Simulation summary

Crystal & Space group & System & Theory & Calculated direct band gap [eV] \\
\hline
hafnium zirconium sulfide HfZrS$_4$ & C2/m & - & HSE06@PBE & 1.676 \\
Fe2P-type BaI$_2$ & - & - & PBE+D4 & 2.993 \\
yttrium indium gallium nitride YIn$_2$Ga$_9$N$_{12}$ & P1 & (010) plane strained biaxially by -3% & PBE & 1.255 \\
ScGa$_2$B$_3$N$_6$ & P3m1 & - & PW91 & 2.508 \\
Zn$_5$S$_4$Se & I-4m2 & biaxially strained by +2.4% in the (001) plane, cell otherwise fixed & mBJ & 3.299 \\
3R-MoS$_2$ & R3m & (0001) plane strained biaxially by +1.5% & GW (G0W0@PBE) & 2.107 \\
Hg$_2$ClI & I4mm & +3% strain applied along the [110] axis & GW (G0W0@PBE) & 3.714 \\
CdPbSSe & R3m & - & r2SCAN & 1.906 \\